Computed values

Within r2SCAN meta-GGA, Sc5GeTe5 in C2/m, No. 12 is found to have a 633 nm reflectivity contrast between light polarizations of 5 points.